Simulation summary

| Crystal | Functional | Work of separation W_sep [J m⁻²] | Smallest cross-interface atomic separation [angstrom] | Dipole potential step across the interface [eV] |
|---|---|---|---|---|
| AlNbO4(001) grown on CuSbS2(001) | r2SCAN+rVV10 | 0.38 | 2.81 | -0.21 |